## LiSr2SiO4F (P21/m, No. 11)
HSE results
calculated largest energy gap near the Fermi level: 6.803 eV
calculated occupied-unoccupied gap: 6.803 eV